Compound	Space group	Theory	Result
V3Cr3Si2	R32	r2SCAN	average Bader volume per V atom 10.0 Å³; average Bader volume per Cr atom 11.4 Å³; average Bader volume per Si atom 15.6 Å³
ScCoTlCl6	C2, #5	r2SCAN+U+rVV10	Tl-site V_zz -5.33 ×10²¹ V/m²; η_Q(Tl) 0.01; Co-site V_zz 8.11 ×10²¹ V/m²; η_Q(Co) 0.22; absolute value of the nuclear quadrupole coupling constant of cobalt 82.4 MHz; max. NQR freq. (Co) 17.6 MHz
Zn4O3S	I-42m, #121	r2SCAN	density-of-states mass of conduction electrons 0.19 m_0; conduction-band effective DOS at 300 K 2e+18 per cm³; energy offset of the second conduction band from the first 3.63 eV; valence-band hole effective mass 1.6 m_0; hole density-of-states effective mass 3.4 m_0; hole effective density of states (Nv) at 300 K 1.6e+20 per cm³
Zn2CrN3	Cmc21	r2SCAN	occupation n_3d per Zn atom 9.9; occupied Zn 3d band center relative to the Fermi level -6.60 eV; occupation n_3d per Cr atom 4.2; occupied Cr 3d band center relative to the Fermi level -3.83 eV; occupation n_2p per N atom 4.4; occupied N 2p band center relative to the Fermi level -3.97 eV